First-principles data

We ran r²SCAN + T-matrix and Boltzmann transport on the point defect C_In in cubic InAs (F-43m) (1E20 defects/cc, defect charge +1, free-carrier scattering off) (remark: this method missed its lab check on dopants that give free carriers; the defect's scattering is probably a little low; the host's gap nearly or wholly closes in this functional) and found that its lattice thermal conductivity at 200 K is 20.7 W/(m K), its lattice thermal conductivity at 400 K is 11.3 W/(m K) and its lattice thermal conductivity at 600 K is 7.60 W/(m K).
We ran PBE0-D3(BJ)//ωB97X-D3(BJ) on the gas-phase dissociative electron attachment e⁻ + AlF2Br → AlF2⁻ + Br (remark: not checked against measurements) and found that its thermochemical threshold energy at 0 K is 2.27 eV.
We ran HSE06 on the point defect V_O in quartz-type GeO2 (charge +1, spin 1/2, about C1 symmetry, nucleus: O with 2 Ge at 1.74 to 1.75 Å, 3.33 Å from the atom with the most spin) (remark: this charge is never the stable one) and found that its principal ¹⁷O hyperfine value (smallest in size) is -6.12 MHz, its principal ¹⁷O hyperfine value (middle in size) is -6.16 MHz, its principal ¹⁷O hyperfine value (largest in size) is -8.76 MHz and its core-polarization part of the isotropic ¹⁷O hyperfine coupling is 0.41 MHz.
When an In atom (bonded to 6 O; 2.70 Å from the defect) at interstitial H (charge +1; as a hydroxyl; nearest metals In at 2.5 Å, In at 2.7 Å, In at 2.7 Å, In at 2.9 Å and In at 3.0 Å) in a-InGaO (In:Ga = 3:1) is calculated with HSE06 on r²SCAN geometries (remark: such values missed their lab check, which had only other elements; a learned potential made the glass; includes a lasting rearrangement of the glass; the sign means little, as η is near 1), the quadrupole coupling C_Q of ¹¹⁵In is -264 MHz.